1. Ba3SrN2F2 (space group Cm): the RPA on the bulk modulus (on r²SCAN's orbitals) bulk modulus in the random-phase approximation 57.2 GPa
2. Li4MgGe (space group P-3m1): the RPA on the bulk modulus (on r²SCAN's orbitals) bulk modulus in the random-phase approximation 30.2 GPa
3. YHf2N3 (space group P-3m1): the RPA on the bulk modulus (on r²SCAN's orbitals) bulk modulus in the random-phase approximation 244.7 GPa
4. Sr2Rh4PtB4 (space group Fmmm): the RPA on the bulk modulus (on r²SCAN's orbitals) bulk modulus in the random-phase approximation 166 GPa